When AgLiCl2(11-20) (R-3m) (film thickness 7.4 Å) is calculated with PBE0@PBE, the E_vac − E_CBM is 2.55 eV. We ran LDA on a neutral Te-on-Se antisite (next to 3 Mo) in TiMoSe2Te2 (P3m1) (24-atom cell, from the pure elements) (remark: doubtful: it includes the strain energy of another functional's geometry) and found that its E_form is 0.45 eV. When In2PAs (Pmm2) (+1% biaxial strain in the (100) plane ({110} of the parent cubic lattice)) is calculated with PBE+D3, the calculated energy gap between occupied and unoccupied states is 0.000 eV. When tetragonal zinc diphosphide(001) (film thickness 9.2 Å) is calculated with HSE06@PBE, the E_vac − E_CBM is 3.38 eV. When Sc substituting for Hf (site 2 of 3) in Hf6ZrC7 (R-3m) (5.56% Sc) is calculated with AM05, the average DOS within approximately ±0.4 eV of the Fermi level is 0.162 states/eV per atom. When CuCrS2 (R3m) is calculated with vdW-DF2, the total magnetic moment per atom is 0.75 μB per atom. We ran PET-OMAD-S+D3(BJ) (machine-learned potential) on BiLiBr4 (C2/m) and found that its average volume per atom is 27.2 Å^3/atom. We ran r²SCAN on SnGe3 (R3m) and found that its lattice parameter along the a axis is 4.180 angstrom, its unit-cell parameter c is 20.50 angstrom, its ρ is 5.404 g/cm³, its nearest-neighbor distance averaged over all atoms is 2.510 angstrom and its minimum interatomic distance excluding H atoms is 2.456 angstrom.